Computed values

When Rh₂O₃(II) is calculated with r2SCAN, the bulk modulus B is 263 GPa.

When La₂SbS (R3̄m) is calculated with r2SCAN+rVV10, the crystallographic density D_x is 6.00 g/cm³, the decomposition energy (negative if stable) is 39 meV per atom, the cohesive energy (E_coh) is 5.54 eV per atom and the density of states at the Fermi energy is 0.45 per eV per atom.